third TS of the aqueous WO₂(OH)-OWO₂OH + H₃PO₄ reaction (W-O bond-breaking pathway, cluster model of WO₃), 1 further explicit water, etchant at 1 mol/L, a path on which the metal first binds the new group; at this point: W-O breaks by ωB97M-V/SMD//B3LYP-D4 -> intrinsic atomic orbital charge on the central W 2.09 e, intrinsic atomic orbital charge on the leaving O -0.66 e